Calculated properties

Task: estimate the hybrid DFT (HSE06) result for AlB2-type NbB2 [No. 191] (remark: without LO-TO splitting).
Answer: top optical phonon 819 cm-1

Q: What does DFT (r2SCAN) give for W2Ta2CN3 [No. 25]?
A: The volume is 10.5 Å³/atom.

Q: What does DFT (LDA) give for In2Al3As5 [I-4m2]?
A: The volume is 24.3 Å³/atom.

Task: estimate the DD-r²SCANH result for AlKS2 [No. 166].
Answer: calculated band gap 4.45 eV